| crystal | symmetry | method | result |
|---|---|---|---|
| Ba₃Fe₂HfO₈ | P3̄m1, no. 164 | r²SCAN+U | closest Fe–O contact distance 1.79 Å; closest Hf–O contact distance 2.08 Å; closest Ba–O contact distance 2.42 Å |
| Ag₃Ga₂Al₂ | C2/m, no. 12 | r2SCAN meta-GGA | Ga–Ga nearest-neighbor distance 2.57 Å; closest Ag–Al contact distance 2.66 Å; closest Ag–Ga contact distance 2.67 Å |
| Cu₃WTe₄ | P4̄3m, no. 215 | r²SCAN+rVV10 | closest Cu–Te contact distance 2.56 Å; closest W–Te contact distance 2.63 Å |
| La₂In₈Al | P4/mmm, no. 123 | r2SCAN meta-GGA | closest In–Al contact distance 2.88 Å; In–In nearest-neighbor distance 3.07 Å; closest La–In contact distance 3.31 Å |